Computed values

cubic GaAs, O incorporated on the As sublattice, charge +1, C3v symmetry, atom: the defect's O, with 3 Ga as neighbours / r2SCAN / largest eigenvalue of the on-site force-constant matrix (all other atoms held fixed) 8.54 eV/Å² / middle eigenvalue of the on-site force-constant matrix with all other atoms held fixed 8.52 eV/Å² / minimum principal value of the onsite force-constant tensor Φ$_{ii}$ (all other atoms clamped) 3.71 eV/Å²
o-HfO$_{2}$ (space group Pca2$_{1}$, No. 29), pair made of C incorporated on the O sublattice and C incorporated on the O sublattice, charge 0, at a 4-fold site of O, C1 symmetry, atom: the other of the defect's two C, with 1 C, 4 Hf and 2 O as neighbours / r2SCAN / largest eigenvalue of the on-site force-constant matrix (all other atoms held fixed) 44.1 eV/Å² / middle eigenvalue of the on-site force-constant matrix with all other atoms held fixed 22.1 eV/Å² / minimum principal value of the onsite force-constant tensor Φ$_{ii}$ (all other atoms clamped) 7.37 eV/Å²
wurtzite GaN (space group P63mc), As on N's site next to P on N's site, charge +1, C1 symmetry, atom: the defect's P, with 4 Ga as neighbours / r2SCAN / largest eigenvalue of the on-site force-constant matrix (all other atoms held fixed) 22.0 eV/Å² / middle eigenvalue of the on-site force-constant matrix with all other atoms held fixed 21.0 eV/Å² / minimum principal value of the onsite force-constant tensor Φ$_{ii}$ (all other atoms clamped) 14.3 eV/Å²
zinc-blende InP (space group F-43m), N on P's site next to interstitial H, charge 0, C3v symmetry, atom: the defect's H, with 1 N as neighbours / r2SCAN / largest eigenvalue of the on-site force-constant matrix (all other atoms held fixed) 32.3 eV/Å² / middle eigenvalue of the on-site force-constant matrix with all other atoms held fixed 2.75 eV/Å² / minimum principal value of the onsite force-constant tensor Φ$_{ii}$ (all other atoms clamped) 2.75 eV/Å² / ΔZPE (H − D, harmonic approximation) 83 meV
zircon-type HfSiO$_{4}$, pair made of a Hf vacancy defect and F incorporated on the O sublattice, charge -1, C1 symmetry, atom: the defect's F, with 1 Si and 1 Hf as neighbours / r2SCAN / largest eigenvalue of the on-site force-constant matrix (all other atoms held fixed) 31.4 eV/Å² / middle eigenvalue of the on-site force-constant matrix with all other atoms held fixed 5.92 eV/Å² / minimum principal value of the onsite force-constant tensor Φ$_{ii}$ (all other atoms clamped) 3.60 eV/Å²
alpha-Al$_{2}$O$_{3}$, pair made of a Cu interstitial defect and N incorporated on the O sublattice, charge 0, C1 symmetry, atom: the defect's N, with 4 Al and 1 Cu as neighbours / r2SCAN / largest eigenvalue of the on-site force-constant matrix (all other atoms held fixed) 33.6 eV/Å² / middle eigenvalue of the on-site force-constant matrix with all other atoms held fixed 26.6 eV/Å² / minimum principal value of the onsite force-constant tensor Φ$_{ii}$ (all other atoms clamped) 18.0 eV/Å²
cubic ZnSe, pair made of a Se vacancy defect and Li incorporated on the Zn sublattice, charge +1, C3v symmetry, atom: the defect's Li, with 3 Se as neighbours / r2SCAN (remark: the structure may be metastable in r2SCAN) / largest eigenvalue of the on-site force-constant matrix (all other atoms held fixed) 4.61 eV/Å² / middle eigenvalue of the on-site force-constant matrix with all other atoms held fixed 4.59 eV/Å² / minimum principal value of the onsite force-constant tensor Φ$_{ii}$ (all other atoms clamped) 0.95 eV/Å²
zinc blende BN, pair made of a H interstitial defect and a B vacancy defect, charge -1, C1 but nearly C3v symmetry, atom: the defect's H, with 1 N as neighbours / r2SCAN / largest eigenvalue of the on-site force-constant matrix (all other atoms held fixed) 32.2 eV/Å² / middle eigenvalue of the on-site force-constant matrix with all other atoms held fixed 6.03 eV/Å² / minimum principal value of the onsite force-constant tensor Φ$_{ii}$ (all other atoms clamped) 3.83 eV/Å² / ΔZPE (H − D, harmonic approximation) 92 meV